First-principles data

1. rock-salt RbBr (Fm-3m), +2% biaxial strain in the (001) plane, other dimensions held: GW (G₀W₀@PBE) calculated energy band gap 6.67 eV; vs experimental value: unstrained RbBr (rocksalt, Fm-3m): band gap 7.4 eV